Relaxed structures from a DFT study of Au on Zn's site in Zn4SeS3 (P-43m)

They can include metastable forms and reference structures, such as a clean host or a free molecule. Learned potentials proposed many of the starting structures, and made any amorphous part.

A periodic cell (AuS18Se6Zn23, charge -1), relaxed in HSE06 with forces of up to 0.14 eV/Å left:
48
Lattice="-5.4591 -5.4591 5.4591 -5.4591 5.4591 5.4591 -5.4591 0 -10.9182" pbc="T T T"
Zn -6.873 1.389 -6.871
S -8.111 -2.66 -5.576
Se -5.435 -0.001 -5.487
S -8.204 2.71 -5.468
Zn -6.857 -1.408 -4.101
Zn -9.518 1.384 -4.075
Au -9.338 -3.889 -3.876
S -2.72 -0.025 -2.758
S -10.909 2.713 -2.764
S -5.429 2.688 -2.751
S -11.026 -2.656 -2.665
S -8.183 -0.014 -2.746
Zn -6.863 -4.089 -1.421
Zn -9.542 -1.405 -1.418
Zn -4.049 -1.418 -1.419
Zn -12.307 1.395 -1.424
Zn -6.855 1.381 -1.42
Zn -9.511 4.021 -1.408
S -8.183 -2.733 -0.025
Se -16.345 0.017 0.008
Se -10.919 0.001 0.01
Se -5.452 -0.019 -0.018
S -8.183 2.682 0.011
Zn -9.491 -4.081 1.369
Zn -12.308 -1.436 1.384
Zn -6.86 -1.414 1.383
Zn -9.527 1.381 1.412
Zn -4.042 1.396 1.364
Zn -6.844 4.031 1.383
S -5.474 -2.732 2.718
S -8.187 -0.022 2.727
S -2.725 0.001 2.678
S -10.921 2.725 2.72
S -5.446 2.698 2.708
S -13.561 -0.125 2.798
Zn -4.043 -1.394 4.02
Zn -6.826 -4.118 4.068
Zn -9.524 -1.422 4.051
Zn -6.849 1.385 4.054
Zn -4.096 4.071 4.075
S -8.174 -2.739 5.427
Se -5.455 -0.022 5.441
S -8.194 2.706 5.448
Se -10.901 -0.011 5.462
Zn -6.821 4.075 6.8
Zn -6.881 -1.392 6.854
Zn -9.524 1.399 6.867
S -8.209 0.003 8.184

A periodic cell (AuS18Se6Zn23, net moment 1 μB), relaxed in HSE06 with forces of up to 0.15 eV/Å left:
48
Lattice="-5.4591 -5.4591 5.4591 -5.4591 5.4591 5.4591 -5.4591 0 -10.9182" pbc="T T T"
Zn -6.839 -1.394 -9.491
Zn -6.886 1.374 -6.831
S -8.127 -2.699 -5.598
Se -10.9 -5.428 -5.456
Se -5.434 -0.016 -5.475
S -8.194 2.717 -5.442
Zn -6.852 -1.423 -4.097
Zn -9.51 1.37 -4.068
Au -9.454 -3.954 -3.995
S -10.881 2.721 -2.755
S -11.047 -2.7 -2.689
S -8.182 -0.036 -2.746
S -2.699 -0.019 -2.73
S -5.427 2.685 -2.741
Zn -6.852 -4.091 -1.418
Zn -14.926 -1.39 -1.395
Zn -9.534 -1.425 -1.419
Zn -4.055 -1.409 -1.41
Zn -12.27 1.382 -1.442
Zn -6.855 1.373 -1.416
Zn -9.489 4.024 -1.386
S -8.186 -2.749 -0.028
Se -10.908 -0.015 -0.004
Se -5.451 -0.011 -0.009
S -8.168 2.691 0.016
Zn -9.492 -4.086 1.383
Zn -12.281 -1.439 1.399
Zn -6.87 -1.405 1.371
Zn -9.517 1.381 1.403
Zn -4.064 1.411 1.382
Zn -6.836 4.043 1.389
S -5.467 -2.723 2.705
S -8.181 -0.012 2.727
S -2.731 0.018 2.701
S -10.917 2.72 2.72
S -13.583 -0.109 2.766
S -5.437 2.739 2.75
Zn -6.859 -4.032 4.042
Zn -9.524 -1.408 4.041
Zn -4.059 -1.387 4.016
Zn -6.846 1.388 4.057
S -8.193 -2.727 5.441
Se -5.453 -0.018 5.445
Se -10.898 -0.007 5.459
S -8.157 2.743 5.454
Zn -6.888 -1.381 6.836
Zn -9.518 1.418 6.844
S -8.195 0.022 8.171

A periodic cell (AuS18Se6Zn23, charge +3), relaxed in HSE06 with forces of up to 0.31 eV/Å left:
48
Lattice="-5.4591 -5.4591 5.4591 -5.4591 5.4591 5.4591 -5.4591 0 -10.9182" pbc="T T T"
Zn -6.982 1.308 -6.752
S -8.021 -2.535 -5.725
Se -5.42 0.018 -5.497
S -8.238 2.742 -5.434
Se -10.709 -4.239 -4.23
Zn -6.784 -1.331 -4.058
Zn -9.536 1.334 -4.104
S -8.204 -0.021 -2.777
S -10.866 2.747 -2.825
S -11.16 -2.71 -2.724
S -2.702 -0.054 -2.699
S -5.402 2.622 -2.722
Zn -12.22 1.385 -1.537
Zn -9.411 -1.382 -1.383
Zn -4.105 -1.409 -1.413
Zn -6.885 1.375 -1.413
Zn -6.79 -4.044 -1.336
Zn -9.575 3.966 -1.344
S -8.206 -2.771 -0.017
Se -10.957 -0.036 -0.041
Se -5.515 -0.043 -0.034
S -8.198 2.685 0.002
Au -13.766 1.242 1.228
Zn -9.473 -4.118 1.404
Zn -12.196 -1.564 1.396
Zn -6.915 -1.392 1.368
Zn -9.51 1.36 1.39
Zn -4.182 1.369 1.351
Zn -6.878 4.046 1.362
Zn -1.627 -1.568 1.62
S -5.502 -2.752 2.686
S -8.213 -0.022 2.726
S -2.811 0.028 2.715
S -10.933 2.691 2.683
S -5.518 2.715 2.732
S -13.453 -0.252 2.897
Zn -3.859 3.806 3.798
Zn -7.094 -3.84 3.872
Zn -9.562 -1.399 4.02
Zn -4.221 -1.375 3.993
Zn -6.905 1.371 4.055
S -8.19 2.756 5.441
S -8.268 -2.748 5.476
Se -10.906 -0.035 5.469
Se -5.511 -0.011 5.45
Zn -7.023 -1.292 6.771
Zn -9.564 1.418 6.795
S -8.265 0.055 8.201

A periodic cell (AuS18Se6Zn23, charge +1), relaxed in HSE06 with forces of up to 0.11 eV/Å left:
48
Lattice="-5.4591 -5.4591 5.4591 -5.4591 5.4591 5.4591 -5.4591 0 -10.9182" pbc="T T T"
Zn -6.827 -1.344 -9.487
Zn -7.013 1.307 -6.713
S -8.046 -2.813 -5.633
Se -5.477 -0.046 -5.453
Se -10.902 -0.067 -5.438
S -8.23 2.767 -5.402
Au -9.572 -3.635 -4.108
Zn -9.516 1.361 -4.057
Zn -6.832 -1.473 -4.036
S -10.854 2.766 -2.765
S -8.2 -0.072 -2.746
S -2.741 -0.02 -2.745
S -5.486 2.727 -2.742
S -11.097 -2.809 -2.586
Zn -12.16 1.306 -1.535
Zn -9.495 -1.466 -1.377
Zn -4.047 -1.404 -1.386
Zn -14.955 -1.346 -1.376
Zn -6.867 1.371 -1.418
Zn -9.467 4.107 -1.415
Zn -6.806 -4.069 -1.35
S -8.186 -2.765 0.021
Se -10.887 -0.039 -0.008
Se -5.465 -0.006 -0.005
S -8.175 2.73 -0.022
Zn -9.549 -4.071 1.406
Zn -6.867 -1.392 1.392
Zn -12.336 -1.348 1.435
Zn -9.483 1.394 1.389
Zn -4.106 1.413 1.403
Zn -6.847 4.051 1.394
S -5.462 -2.743 2.697
S -8.177 -0.001 2.738
S -2.763 -0.007 2.729
S -10.885 2.7 2.742
S -13.621 0.095 2.752
S -5.455 2.762 2.785
Zn -6.926 -4.019 3.987
Zn -9.536 -1.401 4.039
Zn -4.082 -1.44 4.02
Zn -6.836 1.373 4.084
S -8.226 -2.749 5.445
Se -5.463 -5.301 5.45
Se -10.878 -0.013 5.485
S -8.122 2.767 5.472
Zn -6.909 -1.446 6.832
Zn -9.487 1.422 6.838
S -8.175 -0.008 8.167

A periodic cell (AuS18Se6Zn23, charge +1), relaxed in HSE06:
48
Lattice="-5.4591 -5.4591 5.4591 -5.4591 5.4591 5.4591 -5.4591 0 -10.9182" pbc="T T T"
Zn -6.844 -1.363 -9.477
Zn -7 1.312 -6.726
S -8.034 -2.789 -5.62
Se -10.905 -0.066 -5.445
Se -5.471 -0.033 -5.446
S -8.232 2.756 -5.409
Au -9.547 -3.653 -4.083
Zn -9.516 1.355 -4.058
Zn -6.82 -1.457 -4.03
S -10.859 2.757 -2.768
S -8.196 -0.069 -2.742
S -2.739 -0.013 -2.741
S -5.49 2.734 -2.743
S -11.089 -2.783 -2.58
Zn -12.173 1.311 -1.529
Zn -6.816 -4.05 -1.36
Zn -9.494 -1.452 -1.369
Zn -14.946 -1.366 -1.393
Zn -4.042 -1.401 -1.382
Zn -6.87 1.374 -1.421
Zn -9.493 4.094 -1.407
S -8.187 -2.758 0.021
Se -10.883 -0.022 -0.002
Se -5.468 -0.003 -0.008
S -8.174 2.738 -0.025
Zn -9.545 -4.064 1.41
Zn -12.328 -1.361 1.408
Zn -6.868 -1.39 1.393
Zn -9.481 1.403 1.393
Zn -4.098 1.412 1.401
Zn -6.85 4.051 1.401
S -5.466 -2.742 2.7
S -8.175 0.003 2.738
S -2.765 -0.006 2.732
S -13.622 0.067 2.748
S -10.881 2.707 2.747
S -5.454 2.753 2.773
Zn -6.916 -4.022 3.997
Zn -9.535 -1.399 4.034
Zn -4.079 -1.441 4.021
Zn -6.836 1.377 4.085
Se -5.473 -5.371 5.442
S -8.224 -2.745 5.439
Se -10.896 -0.011 5.471
S -8.133 2.756 5.474
Zn -6.907 -1.443 6.832
Zn -9.496 1.421 6.839
S -8.177 -0.007 8.162

A periodic cell (AuS18Se6Zn23, charge +2, net moment 3 μB), relaxed in DD-RSH-CAM:
48
Lattice="-5.4591 -5.4591 5.4591 -5.4591 5.4591 5.4591 -5.4591 0 -10.9182" pbc="T T T"
Zn -6.908 -1.436 -9.467
Zn -6.908 1.348 -6.815
S -8.134 -2.675 -5.509
Se -10.917 0.001 -5.457
Se -5.451 -0.011 -5.465
S -8.198 2.732 -5.459
Zn -9.517 1.383 -4.062
Au -9.477 -4.016 -4.034
Zn -6.814 -1.369 -3.99
S -10.958 -2.686 -2.682
S -8.182 0.005 -2.728
S -2.715 -0.006 -2.714
S -10.913 2.734 -2.744
S -5.454 2.72 -2.723
Zn -12.279 1.354 -1.459
Zn -6.813 -3.992 -1.364
Zn -14.927 -1.435 -1.446
Zn -9.441 -1.372 -1.359
Zn -4.054 -1.386 -1.386
Zn -6.846 1.399 -1.39
Zn -9.549 3.998 -1.355
S -8.191 -2.744 0.016
Se -10.924 -0.009 -0.012
Se -5.469 -0.007 0
S -8.172 2.727 0.004
Zn -9.51 -4.069 1.426
Zn -12.267 -1.46 1.36
Zn -6.863 -1.389 1.402
Zn -9.494 1.392 1.399
Zn -4.096 1.403 1.397
Zn -6.859 4.066 1.403
S -5.458 -2.746 2.711
S -8.189 -0.002 2.726
S -2.737 0.007 2.725
S -10.89 2.727 2.726
S -5.471 2.743 2.744
S -13.602 -0.039 2.771
Zn -6.907 -3.989 4.021
Zn -9.517 -1.393 4.044
Zn -4.129 -1.366 4.005
Zn -6.865 1.391 4.052
Se -10.931 -0.012 5.439
Se -5.472 5.452 5.446
S -8.215 -2.737 5.464
S -8.171 2.737 5.45
Zn -6.909 -1.366 6.796
Zn -9.529 1.409 6.818
S -8.203 0.009 8.172

A periodic cell (AuS18Se6Zn23, charge +1, net moment 2 μB), relaxed in DD-RSH-CAM:
48
Lattice="-5.4591 -5.4591 5.4591 -5.4591 5.4591 5.4591 -5.4591 0 -10.9182" pbc="T T T"
Zn -6.869 -1.4 -9.475
Zn -6.96 1.332 -6.759
S -8.037 -2.755 -5.583
Se -10.909 -0.045 -5.452
Se -10.9 -5.435 -5.44
Se -5.447 -0.003 -5.45
S -8.224 2.737 -5.42
Zn -9.52 1.358 -4.06
Au -9.515 -3.771 -4.039
Zn -6.821 -1.41 -4.046
S -10.878 2.738 -2.764
S -8.192 -0.044 -2.739
S -2.706 -0.008 -2.71
S -5.478 2.727 -2.735
S -11.065 -2.738 -2.587
Zn -12.22 1.331 -1.501
Zn -6.839 -4.02 -1.39
Zn -14.934 -1.398 -1.409
Zn -9.505 -1.414 -1.372
Zn -4.054 -1.395 -1.385
Zn -6.862 1.374 -1.41
Zn -9.537 4.063 -1.395
S -8.191 -2.745 0.012
Se -10.901 -0.002 0
Se -5.459 0 0.002
S -8.18 2.738 -0.027
Zn -9.513 -4.065 1.422
Zn -12.297 -1.404 1.369
Zn -6.861 -1.39 1.394
Zn -9.497 1.403 1.392
Zn -4.085 1.405 1.407
Zn -6.856 4.05 1.397
S -5.459 -2.739 2.708
S -13.65 0.026 2.704
S -8.185 0.002 2.729
S -2.756 -0.008 2.733
S -10.892 2.723 2.729
S -5.461 2.749 2.762
Zn -6.877 -4.01 4.044
Zn -9.525 -1.4 4.041
Zn -4.074 -1.428 4.041
Zn -6.845 1.376 4.072
Se -10.933 -0.011 5.439
S -8.215 -2.737 5.457
S -8.154 2.745 5.459
Zn -6.892 -1.412 6.837
Zn -9.524 1.411 6.823
S -8.2 0.003 8.157

A periodic cell (AuS18Se6Zn23, net moment 1 μB), relaxed in DD-RSH-CAM:
48
Lattice="-5.4591 -5.4591 5.4591 -5.4591 5.4591 5.4591 -5.4591 0 -10.9182" pbc="T T T"
Zn -6.825 -1.368 -9.484
Zn -6.946 1.329 -6.762
S -8.053 -2.711 -5.645
Se -10.909 -5.384 -5.457
Se -10.911 -0.044 -5.452
Se -5.444 -0.033 -5.455
S -8.211 2.736 -5.414
Au -9.578 -3.649 -4.12
Zn -6.832 -1.443 -4.06
Zn -9.514 1.366 -4.058
S -10.866 2.738 -2.752
S -8.193 -0.057 -2.739
S -2.727 -0.022 -2.734
S -5.458 2.703 -2.732
S -11.105 -2.711 -2.598
Zn -12.212 1.331 -1.482
Zn -14.943 -1.37 -1.373
Zn -9.52 -1.441 -1.381
Zn -4.055 -1.41 -1.392
Zn -6.866 1.37 -1.413
Zn -9.46 4.07 -1.409
S -8.181 -2.76 0.001
Se -10.9 -0.027 0.017
Se -5.459 -0.007 0.001
S -8.171 2.706 0.007
Zn -9.521 -4.074 1.398
Zn -12.329 -1.385 1.446
Zn -6.876 -1.397 1.386
Zn -9.509 1.394 1.406
Zn -4.083 1.421 1.396
Zn -6.844 4.045 1.399
S -5.475 -2.73 2.707
S -13.635 -0.001 2.738
S -8.181 -0.003 2.741
S -2.751 0.013 2.709
S -10.907 2.704 2.749
S -5.447 2.749 2.774
Zn -6.885 -4.047 4.029
Zn -9.536 -1.404 4.046
Zn -4.068 -1.406 4.013
Zn -12.319 1.347 4.058
Zn -6.842 1.383 4.079
S -8.21 -2.737 5.441
Se -10.895 -0.008 5.477
S -8.143 2.756 5.472
Zn -6.908 -1.408 6.845
Zn -9.51 1.426 6.846
S -8.198 0.013 8.172

A periodic cell (AuS18Se6Zn23, charge -1), relaxed in DD-RSH-CAM with forces of up to 0.19 eV/Å left:
48
Lattice="-5.4591 -5.4591 5.4591 -5.4591 5.4591 5.4591 -5.4591 0 -10.9182" pbc="T T T"
Zn -6.874 1.383 -6.871
S -8.111 -2.66 -5.581
Se -5.435 -0.001 -5.484
S -8.206 2.707 -5.47
Se -10.876 -5.433 -5.442
Zn -6.857 -1.41 -4.102
Zn -9.517 1.381 -4.075
Au -9.341 -3.894 -3.879
S -2.718 -0.024 -2.756
S -10.91 2.711 -2.765
S -5.43 2.688 -2.753
S -11.032 -2.654 -2.664
S -8.182 -0.016 -2.745
Zn -6.863 -4.091 -1.421
Zn -9.543 -1.405 -1.419
Zn -4.048 -1.417 -1.418
Zn -12.307 1.39 -1.425
Zn -6.855 1.382 -1.42
Zn -9.515 4.019 -1.407
S -8.181 -2.731 -0.027
Se -10.916 0.002 0.01
Se -5.452 -0.017 -0.019
S -8.184 2.682 0.012
Zn -9.489 -4.08 1.368
Zn -12.306 -1.438 1.378
Zn -6.86 -1.411 1.382
Zn -9.527 1.383 1.414
Zn -4.042 1.397 1.362
Zn -6.843 4.032 1.383
S -5.477 -2.731 2.718
S -8.187 -0.021 2.728
S -2.726 -0.001 2.676
S -10.923 2.727 2.722
S -5.445 2.7 2.709
S -13.559 -0.132 2.799
Zn -9.526 -1.42 4.049
Zn -4.047 -1.393 4.02
Zn -6.822 -4.119 4.071
Zn -6.849 1.387 4.054
Zn -4.095 4.073 4.078
S -8.175 -2.739 5.423
Se -5.456 -0.021 5.44
Se -10.9 -0.008 5.464
S -8.193 2.708 5.45
Zn -6.882 -1.392 6.85
Zn -6.817 4.077 6.8
Zn -9.524 1.401 6.869
S -8.21 0 8.183

A periodic cell (AuS18Se6Zn23, net moment 1 μB), relaxed in DD-RSH-CAM with forces of up to 0.22 eV/Å left:
48
Lattice="-5.4591 -5.4591 5.4591 -5.4591 5.4591 5.4591 -5.4591 0 -10.9182" pbc="T T T"
Zn -6.837 -1.393 -9.485
Zn -6.886 1.369 -6.829
S -8.129 -2.704 -5.6
Se -5.433 -0.016 -5.472
Se -10.893 -5.419 -5.449
S -8.194 2.715 -5.441
Zn -6.854 -1.426 -4.099
Zn -9.509 1.367 -4.067
Au -9.46 -3.957 -4
S -10.879 2.72 -2.754
S -11.051 -2.704 -2.692
S -8.181 -0.039 -2.745
S -2.695 -0.02 -2.726
S -5.426 2.682 -2.742
Zn -6.854 -4.094 -1.42
Zn -14.92 -1.387 -1.392
Zn -9.536 -1.429 -1.421
Zn -4.056 -1.409 -1.41
Zn -12.268 1.378 -1.442
Zn -6.855 1.373 -1.417
Zn -9.49 4.024 -1.385
S -8.186 -2.749 -0.03
Se -10.905 -0.016 -0.004
Se -5.451 -0.01 -0.009
S -8.168 2.689 0.017
Zn -9.488 -4.088 1.384
Zn -12.278 -1.44 1.397
Zn -6.871 -1.404 1.369
Zn -9.518 1.381 1.405
Zn -4.068 1.414 1.383
Zn -6.835 4.044 1.388
S -5.467 -2.722 2.703
S -8.18 -0.012 2.727
S -2.735 0.019 2.7
S -10.919 2.721 2.721
S -13.587 -0.11 2.761
S -5.437 2.745 2.756
Zn -6.858 -4.027 4.043
Zn -9.527 -1.407 4.04
Zn -4.061 -1.387 4.016
Zn -6.846 1.389 4.057
S -8.196 -2.727 5.441
Se -5.453 -0.017 5.445
Se -10.897 -0.004 5.46
S -8.152 2.749 5.454
Zn -6.888 -1.381 6.833
Zn -9.517 1.422 6.841
S -8.195 0.024 8.167

A periodic cell (AuS18Se6Zn23, charge +1), relaxed in DD-RSH-CAM:
48
Lattice="-5.4591 -5.4591 5.4591 -5.4591 5.4591 5.4591 -5.4591 0 -10.9182" pbc="T T T"
Zn -6.829 -1.337 -9.473
Zn -7.023 1.298 -6.7
S -8.044 -2.818 -5.645
Se -10.897 -0.08 -5.434
Se -5.485 -0.057 -5.447
S -8.233 2.775 -5.396
Au -9.58 -3.604 -4.118
Zn -9.516 1.359 -4.055
Zn -6.821 -1.488 -4.026
S -8.205 -0.09 -2.752
S -10.848 2.776 -2.766
S -2.741 -0.018 -2.747
S -5.494 2.726 -2.739
S -11.109 -2.813 -2.586
Zn -12.145 1.295 -1.546
Zn -9.487 -1.481 -1.368
Zn -4.042 -1.4 -1.382
Zn -14.943 -1.342 -1.379
Zn -6.875 1.363 -1.424
Zn -9.46 4.113 -1.414
Zn -6.802 -4.072 -1.346
S -8.18 -2.777 0.032
Se -10.88 -0.047 -0.012
Se -5.466 0 -0.007
S -8.167 2.732 -0.026
Zn -9.558 -4.075 1.409
Zn -6.873 -1.383 1.388
Zn -12.337 -1.341 1.44
Zn -9.478 1.394 1.382
Zn -4.111 1.419 1.41
Zn -6.845 4.051 1.397
S -5.471 -2.744 2.68
S -8.174 0.006 2.743
S -2.774 -0.005 2.737
S -13.624 0.109 2.748
S -10.87 2.691 2.754
S -5.455 2.767 2.797
Zn -6.934 -4.009 3.976
Zn -9.543 -1.396 4.032
Zn -4.09 -1.449 4.009
Zn -6.831 1.369 4.091
Se -5.464 -5.29 5.449
S -8.241 -2.752 5.434
Se -10.876 -0.011 5.489
S -8.111 2.774 5.474
Zn -6.92 -1.455 6.823
Zn -9.48 1.427 6.833
S -8.166 -0.008 8.158

A periodic cell (AuS18Se6Zn23, charge +1), relaxed in DD-RSH-CAM with forces of up to 0.12 eV/Å left:
48
Lattice="-5.4591 -5.4591 5.4591 -5.4591 5.4591 5.4591 -5.4591 0 -10.9182" pbc="T T T"
Zn -6.841 -1.364 -9.481
Zn -6.999 1.306 -6.731
S -8.021 -2.786 -5.608
Se -10.896 -0.074 -5.437
Se -5.47 -0.03 -5.444
S -8.231 2.755 -5.416
Au -9.528 -3.639 -4.065
Zn -9.516 1.355 -4.059
Zn -6.815 -1.458 -4.028
S -10.864 2.753 -2.767
S -8.201 -0.073 -2.745
S -2.739 -0.011 -2.739
S -5.499 2.743 -2.742
S -11.083 -2.779 -2.571
Zn -12.178 1.306 -1.529
Zn -6.822 -4.029 -1.362
Zn -9.5 -1.453 -1.368
Zn -14.952 -1.367 -1.393
Zn -4.038 -1.396 -1.373
Zn -6.878 1.369 -1.429
Zn -9.511 4.092 -1.407
S -8.189 -2.754 0.029
Se -10.881 -0.015 -0.001
Se -5.471 0.004 -0.01
S -8.171 2.747 -0.033
Zn -9.55 -4.063 1.414
Zn -12.327 -1.361 1.386
Zn -6.864 -1.386 1.397
Zn -9.477 1.411 1.388
Zn -4.1 1.409 1.404
Zn -6.85 4.055 1.402
S -5.465 -2.751 2.699
S -8.175 0.011 2.737
S -2.766 -0.015 2.731
S -13.641 0.08 2.729
S -10.873 2.71 2.75
S -5.459 2.75 2.769
Zn -6.907 -4.028 4.005
Zn -4.073 -1.453 4.026
Zn -9.533 -1.395 4.032
Zn -6.827 1.37 4.093
S -8.228 -2.751 5.437
Se -5.464 -5.384 5.452
Se -10.908 -0.006 5.46
S -8.134 2.75 5.472
Zn -6.904 -1.453 6.834
Zn -9.495 1.416 6.832
S -8.18 -0.014 8.159

A periodic cell (AuS18Se6Zn23, charge +3, net moment 2 μB), relaxed in DD-RSH-CAM:
48
Lattice="-5.4591 -5.4591 5.4591 -5.4591 5.4591 5.4591 -5.4591 0 -10.9182" pbc="T T T"
Zn -7.061 1.276 -6.695
S -7.982 -2.517 -5.732
Se -5.401 0.04 -5.528
S -8.248 2.769 -5.408
Se -10.921 -4.201 -4.193
Au -8.464 -4.208 -4.238
Zn -6.734 -1.35 -4.081
Zn -9.534 1.344 -4.078
S -8.156 -0.02 -2.812
S -10.86 2.789 -2.835
S -11.189 -2.692 -2.704
S -2.706 -0.074 -2.719
S -5.387 2.619 -2.738
Zn -12.175 1.399 -1.502
Zn -9.308 -1.384 -1.381
Zn -4.106 -1.427 -1.428
Zn -6.862 1.376 -1.427
Zn -9.522 3.98 -1.354
Se -10.892 -0.087 -0.106
S -8.145 -2.799 -0.019
Se -5.5 -0.055 -0.037
S -8.185 2.665 -0.007
Zn -6.873 4.03 1.349
Zn -9.458 -4.115 1.383
Zn -12.159 -1.525 1.383
Zn -6.888 -1.403 1.377
Zn -9.505 1.323 1.359
Zn -4.205 1.378 1.353
Zn -1.678 -1.601 1.628
S -5.495 -2.763 2.732
S -8.195 -0.035 2.723
S -2.84 0.029 2.712
S -10.892 2.681 2.664
S -5.52 2.723 2.753
S -13.415 -0.251 2.889
Zn -7.14 -3.852 3.848
Zn -3.885 3.839 3.835
Zn -9.569 -1.393 4.002
Zn -4.2 -1.38 4.032
Zn -12.209 1.397 4.083
Zn -6.902 1.36 4.059
S -8.204 2.736 5.437
S -8.282 -2.745 5.475
Se -10.892 -0.047 5.476
Se -5.515 -0.015 5.486
Zn -7.113 -1.232 6.762
Zn -9.579 1.418 6.809
S -8.278 0.093 8.247

A periodic cell (AuS18Se6Zn23, charge +3), relaxed in DD-RSH-CAM with forces of up to 0.31 eV/Å left:
48
Lattice="-5.4591 -5.4591 5.4591 -5.4591 5.4591 5.4591 -5.4591 0 -10.9182" pbc="T T T"
Zn -6.989 1.317 -6.75
S -8.008 -2.52 -5.731
Se -5.412 0.037 -5.5
S -8.241 2.756 -5.43
Se -10.72 -4.236 -4.234
Zn -6.778 -1.316 -4.067
Zn -9.535 1.336 -4.106
S -8.203 -0.017 -2.777
S -10.87 2.759 -2.845
S -11.148 -2.716 -2.729
S -2.691 -0.066 -2.694
S -5.39 2.614 -2.721
Zn -12.218 1.396 -1.55
Zn -9.407 -1.391 -1.389
Zn -4.115 -1.419 -1.425
Zn -6.88 1.378 -1.417
Zn -9.582 3.97 -1.353
Zn -6.776 -4.058 -1.332
Se -10.963 -0.044 -0.058
S -8.198 -2.776 -0.024
Se -5.517 -0.052 -0.036
S -8.205 2.686 -0.008
Au -13.791 1.244 1.227
Zn -9.452 -4.124 1.407
Zn -12.183 -1.57 1.396
Zn -6.911 -1.404 1.371
Zn -9.508 1.344 1.372
Zn -4.196 1.371 1.355
Zn -6.879 4.041 1.355
Zn -1.622 -1.533 1.602
S -5.503 -2.76 2.696
S -8.214 -0.028 2.722
S -2.822 0.036 2.722
S -10.941 2.681 2.665
S -5.531 2.715 2.741
S -13.434 -0.259 2.901
Zn -3.888 3.823 3.819
Zn -7.071 -3.868 3.908
Zn -9.55 -1.41 4.023
Zn -4.229 -1.37 4
Zn -6.919 1.371 4.06
S -8.194 2.766 5.44
S -8.263 -2.756 5.487
Se -10.889 -0.042 5.476
Se -5.526 -0.01 5.462
Zn -7.034 -1.29 6.789
Zn -9.559 1.425 6.798
S -8.276 0.061 8.219
